Computed values

When the reaction HfCl4 → HfCl3* + Cl* at a full inhibitor layer of trimethylamine (bound by NMe3 → C3H8N* + ½ H2; 3.4 per nm²) on clean W(110) surface (1.48 nm² surface unit cell, gas-phase pressure of 10 Pa) is calculated with transition-state theory on optB88-vdW//r²SCAN+rVV10 (remark: not checked against measurements; from a constrained structure, not a true saddle; the inhibitors move aside, over an unknown barrier; the top may be a constrained point on the way into the layer; with estimated vibrations), the Arrhenius activation energy of the reaction from the adsorbed state (250 °C) is 0.22 eV.

We ran transition-state theory on r²SCAN+rVV10 on the reaction C6H4N3* + H* → benzotriazole at a full inhibitor layer of benzotriazole (bound by benzotriazole + OH* → C6H4N3* + H2O; 4.2 per nm²) on a-HfO2 with a surface OH coverage of 6.7 per nm² (A = 1.19 nm² per cell) (remark: this method missed its lab check on layers' densities and losses; one patch of a glass that a learned potential made) and found that its log10 of the rate constant of desorption of the gaseous product in s⁻¹ (250 °C) is 8.5.